Compound	Space group	Theory	Remark	Mean electron mass [electron masses]
Fr2CdH4	I4/mmm, tetragonal	r2SCAN+SOC	-	0.32
CaGeF6	Fm-3m	GLLB-SC	-	0.87
Ba2AuP	R3m	r2SCAN meta-GGA	-	0.44
Ba4MgTe5	R-3m, rhombohedral	GGA-PBEsol	-	0.36
MgWO4	I4_1/a, tetragonal	LDA+U	-	1.18
KTlS	P3m1	PBEsol+D3	-	0.28
Be2ZnCdSe4	Pm, monoclinic	r2SCAN meta-GGA	-	0.20
Zn2AsN3	Cmc2_1, orthorhombic	r2SCAN+D3(BJ)	-	0.20
AgCuHgSiS4	I-4	GGA-PBEsol	-	0.11
RbCdIrH6	F-43m, cubic	BLYP+D3(BJ)+SOC	-	1.07
Ca2ZnPAs	Cmc2_1, orthorhombic	LDA+U	-	0.31
Li2YRhO4	P2/m, monoclinic	r2SCAN meta-GGA	doubtful	1.53